Calculated properties

Within PBE, Co3PtSi8 [Cmmm] (at 4 GPa) is found to have a density of states within about 0.4 eV of the Fermi energy of 0.282 states/eV per atom. Within MACE-MPA-0 (machine-learned potential), Nb5O12 [#5] (+1.6% isotropic strain within the (100) plane) (remark: doubtful: it relaxed to a cell whose proportions differ from the given one's by over 8%) is found to have an E(ε) − E(0) of 1.718 meV/atom and an average in-plane stress (tensile positive) of 1.001 GPa. Within LDA, Mg5S2Se2Te [#44] is found to have a ΔE_f of -1.27 eV atom⁻¹. Within PBEsol, AlIn2N3 [#71] is found to have a B_0 of 199 GPa.